At the optB88-vdW level, a Sb atom occupying a P lattice site (site 3 of 4) in In3P2As in Pm (6.25% Sb substitution) shows a theoretical gap between the highest occupied and lowest unoccupied levels of 0.029 eV.
According to DFT-r2SCAN, a Sn atom occupying an In lattice site in Hf6In2S in Fm-3m (1/8 substitution) has a theoretical gap between the highest occupied and lowest unoccupied levels of 0.000 eV.
At the rMS-RPBEl level, In6Al2P7Sb in R3m shows a theoretical gap between the highest occupied and lowest unoccupied levels of 0.000 eV.
According to DFT-HSE06, a Si atom occupying a P lattice site (next to 1 Al and 3 Ga) in Ga2AlBP4 in P3m1 (1/16 substitution) has a theoretical gap between the highest occupied and lowest unoccupied levels of 0.000 eV.
According to DFT-HSE06, a P atom occupying a Sb lattice site (site 2 of 4) in Sb4Te3 in R-3m (1/32 substitution) has a theoretical gap between the highest occupied and lowest unoccupied levels of 0.032 eV.
At the TM level, YSc7N8 in P4/mmm shows a theoretical gap between the highest occupied and lowest unoccupied levels of 0.000 eV.
At the optB88-vdW level, neutral Rh on the S site (next to 1 Ir and 3 Rh) in IrRh5S8 in I-4m2 (28-atom supercell) shows a theoretical gap between the highest occupied and lowest unoccupied levels of 0.000 eV.
At the DFT-HSE06 level, an Y atom occupying a La lattice site in LaCu4In in F-43m (25% Y substitution) shows a theoretical gap between the highest occupied and lowest unoccupied levels of 0.000 eV.
At the DFT-HSE06 level, a Se atom occupying a Ga lattice site in GaP (12.5% Se substitution) shows a theoretical gap between the highest occupied and lowest unoccupied levels of 0.000 eV.
According to DFT-HSE06, a neutral Sb vacancy (site 2 of 5) in Ga6PSb5 in P3m1 (36-atom supercell) has a theoretical gap between the highest occupied and lowest unoccupied levels of 0.000 eV.
According to PBEsol0, a Ni atom occupying an Ag lattice site in AgInSe2 in R-3m (1/7 substitution) (remark: doubtful: the moment doesn't fit the electron count, so bands are partly filled on this k-mesh) has a theoretical gap between the highest occupied and lowest unoccupied levels of 0.000 eV, a total magnetic moment per cell of 2 Bohr magnetons and a maximum local spin moment of 1.541 Bohr magnetons.
According to TASK, a P atom occupying a Mg lattice site (site 1 of 2) in beta-MgMoO4 in C2/m (25% P substitution) has a theoretical gap between the highest occupied and lowest unoccupied levels of 0.751 eV.
At the DFT-HSE06 level, Li2CrF6 in P42/mnm shows a theoretical gap between the highest occupied and lowest unoccupied levels of 3.020 eV and a maximum local spin moment of 1.948 Bohr magnetons.
At the DFT-PBEsol level, a neutral Te vacancy (site 1 of 5) in CdHg5SeTe5 in P1 (24-atom supercell) shows a theoretical gap between the highest occupied and lowest unoccupied levels of 0.000 eV.
According to DFT-HSE06, a Lu atom occupying a Sr lattice site (7-fold site) in Sr4HgPb2 in R-3m (1/16 substitution) (remark: doubtful) has a theoretical gap between the highest occupied and lowest unoccupied levels of 0.173 eV and a total magnetic moment per cell of 1 Bohr magnetons.
At the DFT-HSE06 level, a Zn atom occupying a Ga lattice site (site 1 of 4) in Ga4Al3As6Sb in R3m (1/12 substitution) shows a theoretical gap between the highest occupied and lowest unoccupied levels of 0.000 eV.
At the DFT (LDA) level, a P atom occupying a Se lattice site (site 1 of 5) in Cd8Se5Te3 in Pm (1/10 substitution) shows a theoretical gap between the highest occupied and lowest unoccupied levels of 0.000 eV.
According to HSEsol, a neutral Sb vacancy (next to 1 Al and 3 In) in InAl2As2Sb in P3m1 (48-atom cell) has a theoretical gap between the highest occupied and lowest unoccupied levels of 0.000 eV.
According to HISS, a N atom occupying an O lattice site (site 1 of 3) in FeSeO4 in Pmn21 (12.5% N substitution) (remark: not the ground state) has a theoretical gap between the highest occupied and lowest unoccupied levels of 3.221 eV, a total magnetic moment per cell of 9 Bohr magnetons and a maximum local spin moment of 4.042 Bohr magnetons.
According to DFT-r2SCAN, a Bi atom occupying a Sn lattice site in CdSnPSb in I212121 (1/8 substitution) has a theoretical gap between the highest occupied and lowest unoccupied levels of 0.000 eV.
According to r2SCAN+D3(BJ)-ATM, a P atom occupying a Te lattice site in Mo3S3Se2Te in P3m1 (1/4 substitution) has a theoretical gap between the highest occupied and lowest unoccupied levels of 0.000 eV.
According to HISS, a neutral Cl vacancy (site 3 of 3) in TaCl4 in C2/m (40-atom supercell) has a theoretical gap between the highest occupied and lowest unoccupied levels of 1.206 eV, a total magnetic moment per cell of 1 Bohr magnetons and a maximum local spin moment of 0.429 Bohr magnetons.
At the r2SCAN+D3(BJ)-ATM+SOC level, a Ca atom occupying a Ta lattice site in TaAs in I41md (1/18 substitution) shows a theoretical gap between the highest occupied and lowest unoccupied levels of 0.000 eV.
According to DFT (LDA), Cu2HgGeS2Se2 in C2 has a theoretical gap between the highest occupied and lowest unoccupied levels of 0.037 eV.
According to TASK, an I atom occupying a S lattice site in Cs4SSe in R-3m (1/4 substitution) has a theoretical gap between the highest occupied and lowest unoccupied levels of 0.000 eV.
At the DD-r2SCANH level, a neutral O vacancy in K3WO3F3 in R3 (30-atom supercell) shows a theoretical gap between the highest occupied and lowest unoccupied levels of 4.704 eV.
According to DFT-PBEsol, an Au atom occupying a Ni lattice site in Ni2VPO7 in Cm (1/6 substitution) has a theoretical gap between the highest occupied and lowest unoccupied levels of 0.119 eV.
According to DFT-HSE06, an O atom occupying a P lattice site (next to 1 Ga and 3 In) in In5GaP6 in P2 (1/12 substitution) has a theoretical gap between the highest occupied and lowest unoccupied levels of 0.000 eV.
According to DFT-r2SCAN, a Bi atom occupying a Se lattice site (site 2 of 3) in Ba2Se3S in P1 (1/18 substitution) has a theoretical gap between the highest occupied and lowest unoccupied levels of 0.000 eV.
At the r2SCAN0 level, a Bi atom occupying a Te lattice site (site 4 of 6) in CdHgTe2 in P3m1 (1/24 substitution) (remark: doubtful) shows a theoretical gap between the highest occupied and lowest unoccupied levels of 0.000 eV, a total magnetic moment per cell of 0.001 Bohr magnetons and a maximum local spin moment of 0.001 Bohr magnetons.
At the DD-RSH-CAM level, a neutral Al vacancy (site 3 of 4) in GaAl4N5 in Cm (50-atom supercell) shows a theoretical gap between the highest occupied and lowest unoccupied levels of 2.163 eV, a total magnetic moment per cell of 3 Bohr magnetons and a maximum local spin moment of 0.612 Bohr magnetons.
At the CAM-B3LYP level, a Sb atom occupying a S lattice site (site 3 of 3) in Pb6S5Se in Pmmm (1/10 substitution) shows a theoretical gap between the highest occupied and lowest unoccupied levels of 0.000 eV.